{"compound": "a-SiO2 slab with 4.1 surface OH per nm²", "system": "reaction O-[C6H15Si]* + MoO2Cl2 → O-MoOCl2(O[C6H15Si])* at a full inhibitor layer of butyl(dimethylamino)dimethylsilane (bound by SiMe2(nBu)(NMe2) + H* → SiC6H15* + C2H7N; 2.1 per nm²), A = 1.45 nm², P = 10 Pa", "method": "transition-state theory on optB88-vdW//r2SCAN+rVV10", "remark": "not checked against measurements; one patch of a glass that a learned potential made; the product can fall back, so it assumes a further step that takes 1 s; the slab has a lower form; with estimated vibrations", "log10 of the net turnover frequency in s⁻¹ at 250 °C, neglecting competing reactions": -12.9, "log10 of the net turnover frequency in s⁻¹ at 400 °C, neglecting competing reactions": -10.1, "log10 of the net turnover frequency in s⁻¹ at 550 °C, neglecting competing reactions": -9.8}
{"compound": "bare Mo(110) surface", "system": "reaction [C5H7O2]* + Mo(PhEt)2 → [C5H7O2]Mo(PhEt)* + PhEt (Mo(PhEt)2 = bis(ethylbenzene)molybdenum) at a full inhibitor layer of acetylacetone (enol) (bound by Hacac → C5H7O2* + ½ H2; 3.3 per nm²), A = 1.54 nm², P = 10 Pa", "method": "transition-state theory on optB88-vdW//r2SCAN+rVV10", "remark": "not checked against measurements; from a constrained structure, not a true saddle; the true top may be higher; with estimated vibrations", "log10 of the net turnover frequency in s⁻¹ at 150 °C, neglecting competing reactions": -14.8, "log10 of the net turnover frequency in s⁻¹ at 250 °C, neglecting competing reactions": -11.7, "log10 of the net turnover frequency in s⁻¹ at 350 °C, neglecting competing reactions": -9.6}
{"compound": "bare W(110)", "system": "reaction Et2S2 → C2H5S* + C2H5S* (Et2S2 = diethyl disulfide), 1.13 nm² cell, gas at 10 Pa", "method": "transition-state theory on optB88-vdW//r2SCAN+rVV10", "remark": "r2SCAN+rVV10 missed its lab check on sticking probabilities; a lower, reacted state exists; an upper limit; no saddle was found", "log10 of the net turnover frequency in s⁻¹ at 150 °C, neglecting competing reactions": 4.4, "log10 of the net turnover frequency in s⁻¹ at 250 °C, neglecting competing reactions": 4.3, "log10 of the net turnover frequency in s⁻¹ at 350 °C, neglecting competing reactions": 4.3, "log10 of the net turnover frequency in s⁻¹ at 450 °C, neglecting competing reactions": 4.2}
{"compound": "amorphous Si3N4 with 4.3 NH2 and 4.3 NH per 100 Å² of surface", "system": "reaction N-H* + Ru(tmm)(CO)3 → N-Ru(CO)3(tmm·H)* (Ru(tmm)(CO)3 = tricarbonyl(trimethylenemethane)ruthenium) at a full inhibitor layer of HCOOH (bound by HCOOH + NH2* → CHO2* + NH3; 4.3 per nm²), A = 1.16 nm², P = 10 Pa", "method": "transition-state theory on ωB97M-V//r2SCAN+rVV10", "remark": "not checked against measurements; from a constrained structure, not a true saddle; its edge-sharing tetrahedra may be unusually reactive; one patch of a glass that a learned potential made; the product can fall back, so it assumes a further step that takes 1 s; the slab has a lower form; the true top may be higher; with estimated vibrations", "log10 of the net turnover frequency in s⁻¹ at 150 °C, neglecting competing reactions": -12.1, "log10 of the net turnover frequency in s⁻¹ at 250 °C, neglecting competing reactions": -11.1, "log10 of the net turnover frequency in s⁻¹ at 350 °C, neglecting competing reactions": -11.4}
{"compound": "bare Cu(111) surface", "system": "reaction TiBr4 → TiBr3* + Br*, A = 0.88 nm², P = 10 Pa", "method": "transition-state theory on rev-vdW-DF2//r2SCAN+rVV10", "remark": "this method missed its lab check on sticking probabilities; a lower path may exist; a structure isn't fully relaxed; the product can fall back, so it assumes a further step that takes 1 s", "log10 of the net turnover frequency in s⁻¹ at 150 °C, neglecting competing reactions": 0.9, "log10 of the net turnover frequency in s⁻¹ at 250 °C, neglecting competing reactions": -0.4, "log10 of the net turnover frequency in s⁻¹ at 350 °C, neglecting competing reactions": -2.3, "log10 of the net turnover frequency in s⁻¹ at 450 °C, neglecting competing reactions": -3.7}
{"compound": "a-HfO2 slab with 6.7 surface OH per nm²", "system": "reaction O-H* + HfCp2Me2 → O-Hf(C5H5)Me2* + CpH (HfCp2Me2 = bis(cyclopentadienyl)dimethylhafnium) at a full inhibitor layer of acetylacetone (enol) (bound by Hacac + OH* → C5H7O2* + H2O; 3.3 per nm²), less one molecule per cell,, A = 1.19 nm², P = 10 Pa", "method": "transition-state theory on ωB97M-V//r2SCAN+rVV10", "remark": "not checked against measurements; from a constrained structure, not a true saddle; one patch of a glass that a learned potential made; the final products' energy is unknown; with estimated vibrations", "log10 of the net turnover frequency in s⁻¹ at 150 °C, neglecting competing reactions": -46.5, "log10 of the net turnover frequency in s⁻¹ at 250 °C, neglecting competing reactions": -38.2, "log10 of the net turnover frequency in s⁻¹ at 350 °C, neglecting competing reactions": -32.4}
{"compound": "bare Ru(0001) surface", "system": "reaction Ta(NMe2)5 → C10H29N5Ta* + H* (by C-H scission; Ta(NMe2)5 = pentakis(dimethylamido)tantalum) at a full inhibitor layer of butanethiol (bound by BuSH → C4H9S* + ½ H2; 5.7 per nm²), less one molecule per cell,, A = 1.57 nm², P = 10 Pa", "method": "transition-state theory on rev-vdW-DF2//r2SCAN+rVV10", "remark": "not checked against measurements; from a constrained structure, not a true saddle; the final products' energy is unknown; with estimated vibrations", "log10 of the net turnover frequency in s⁻¹ at 150 °C, neglecting competing reactions": -53.6, "log10 of the net turnover frequency in s⁻¹ at 250 °C, neglecting competing reactions": -44.6, "log10 of the net turnover frequency in s⁻¹ at 350 °C, neglecting competing reactions": -38.4}
{"compound": "a-Al2O3 slab with 7.2 surface OH per nm²", "system": "reaction [CHO2]* + Mo(CO)6 → [CHO2]Mo(CO)5* + CO at a full inhibitor layer of HCOOH (bound by HCOOH + OH* → CHO2* + H2O; 4.5 per nm²), A = 1.11 nm², P = 10 Pa", "method": "transition-state theory on rev-vdW-DF2//r2SCAN+rVV10", "remark": "not checked against measurements; one patch of a glass that a learned potential made; the slab has a lower form; with estimated vibrations", "log10 of the net turnover frequency in s⁻¹ at 150 °C, neglecting competing reactions": -10.8, "log10 of the net turnover frequency in s⁻¹ at 250 °C, neglecting competing reactions": -8.7, "log10 of the net turnover frequency in s⁻¹ at 350 °C, neglecting competing reactions": -7.2}
{"compound": "clean (100)-oriented TiN surface", "system": "reaction Ru(chd)(CO)3 → Ru(chd)(CO)2* + CO* (Ru(chd)(CO)3 = tricarbonyl(1,3-cyclohexadiene)ruthenium) at a full inhibitor layer of butanethiol (bound by BuSH → C4H9S* + ½ H2; 5.6 per nm²), A = 1.78 nm², P = 10 Pa", "method": "transition-state theory on rev-vdW-DF2//r2SCAN+rVV10", "remark": "not checked against measurements; from a constrained structure, not a true saddle; its electronic state is in doubt; the final products' energy is unknown; the reference layer relaxed to a lower form; with estimated vibrations", "log10 of the net turnover frequency in s⁻¹ at 150 °C, neglecting competing reactions": -83.9, "log10 of the net turnover frequency in s⁻¹ at 250 °C, neglecting competing reactions": -68.4, "log10 of the net turnover frequency in s⁻¹ at 350 °C, neglecting competing reactions": -57.9}
{"compound": "Si0.5Ge0.5(100)(2×1) at 1 ML H coverage (one H on each dimer atom)", "system": "reaction Ge-H* + SiH2Cl2 → Ge-SiH2Cl* + HCl, A = 1.22 nm², P = 10 Pa", "method": "transition-state theory on rev-vdW-DF2//r2SCAN+rVV10", "remark": "this method missed its lab check on sticking probabilities; one random arrangement of the alloy; with estimated vibrations", "log10 of the net turnover frequency in s⁻¹ at 150 °C, neglecting competing reactions": -14.7, "log10 of the net turnover frequency in s⁻¹ at 250 °C, neglecting competing reactions": -11.8, "log10 of the net turnover frequency in s⁻¹ at 350 °C, neglecting competing reactions": -9.8, "log10 of the net turnover frequency in s⁻¹ at 450 °C, neglecting competing reactions": -8.3}
{"compound": "OH-terminated wz-CoO(0001), 5.7 bridge-bonded OH per nm², a model for cobalt's native oxide", "system": "reaction [C2H3O2]* + HfCl4 → Cl* + [C2H3O2]HfCl3* at a full inhibitor layer of acetic acid (bound by AcOH + OH* → C2H3O2* + H2O; 5.7 per nm²), less one molecule per cell,, A = 1.40 nm², P = 10 Pa", "method": "transition-state theory on HSE06-D3(BJ)//r2SCAN+rVV10", "remark": "not checked against measurements; from a constrained structure, not a true saddle; other bonds change too; the constraint may raise the top; the product can fall back, so it assumes a further step that takes 1 s; with estimated vibrations", "log10 of the net turnover frequency in s⁻¹ at 150 °C, neglecting competing reactions": -7.1, "log10 of the net turnover frequency in s⁻¹ at 250 °C, neglecting competing reactions": -3.2, "log10 of the net turnover frequency in s⁻¹ at 350 °C, neglecting competing reactions": -1.3}
{"compound": "AlN(0001) fully covered by NH2 and NH3 in a 3:1 ratio, one per top Al site", "system": "reaction N-H* + Ru(chd)(CO)3 → N-Ru(CO)3(chd·H)* (with further changes of bonds; Ru(chd)(CO)3 = tricarbonyl(1,3-cyclohexadiene)ruthenium), A = 1.00 nm², P = 10 Pa", "method": "transition-state theory on ωB97M-V//r2SCAN+rVV10", "remark": "r2SCAN+rVV10 missed its lab check on sticking probabilities; includes a surface proton's move; other bonds change too; the polar slab has an unscreened field; the product can fall back, so it assumes a further step that takes 1 s; with estimated vibrations", "log10 of the net turnover frequency in s⁻¹ at 150 °C, neglecting competing reactions": -30.5, "log10 of the net turnover frequency in s⁻¹ at 250 °C, neglecting competing reactions": -27.3, "log10 of the net turnover frequency in s⁻¹ at 350 °C, neglecting competing reactions": -25.0, "log10 of the net turnover frequency in s⁻¹ at 450 °C, neglecting competing reactions": -23.4}